Simulation summary

1. La₂GeS₅ (Pbam, orthorhombic), neutral Sᵢ, 32-atom simulation cell, with respect to the elemental phases: MACE-MPA-0 (machine-learned potential) defect formation enthalpy ΔH_f 0.97 eV
2. Zr₄CuAu₃In₄ (P-43m, cubic): PBEsol reflectance at 589 nm 54.43 %, index of refraction n for 589 nm light 4.514, optical extinction coefficient at a wavelength of 589 nm 3.037, index of refraction n for 193 nm light 1.296, optical extinction coefficient at a wavelength of 193 nm 2.427